Simulation summary

With r2SCAN+rVV10, we obtain for CoFe2Ni(010) in Cm, monoclinic (3.8 Å slab) an E_vac − E_F of 4.12 eV. Calculations on a neutral chromium-on-cobalt antisite in full-Heusler Co2CrSi (32-atom simulation cell) with PBE (remark: doubtful) yield a D(E) averaged from about 0.4 eV below to about 0.4 eV above E_F of 0.609 states/eV per atom, a spin polarization near the Fermi level of 74.54 %, a net μ_spin per cell of 29 μB and a largest on-site spin moment of 2.016 μB. With PBEsol, we obtain for HfO4Sn(100) in P21/m, monoclinic (11.3 Å slab) (remark: doubtful: it includes the strain energy of another functional's geometry) a surface energy of 1.83 J/m^2. With rVV10, we obtain for a sheet of GeSb2SeTe3 in R3m (1 layer) (remark: doubtful) a conduction band minimum below the vacuum level of 5.15 eV. With PBEsol, we obtain for Al3CuNiPt(110) in P4mm, tetragonal (4.2 Å slab) a D(E) averaged from about 0.2 eV below to about 0.2 eV above E_F of 0.520 states/eV per atom. With r2SCAN+D3(BJ), we obtain for a neutral Al vacancy (site 3 of 3) in TiAl3O6 in R3 (40-atom cell, from the pure elements) (remark: doubtful: it includes the strain energy of another functional's geometry) an E_f of 1.38 eV. Calculations on SnTi3 in Cmcm, orthorhombic with PBE yield a ΔH_f of -0.30 eV atom⁻¹. Calculations on MoO9W2 in P-3m1, trigonal with r2SCAN (remark: doubtful: it includes the strain energy of another functional's geometry) yield a ΔH_f of -2.19 eV atom⁻¹.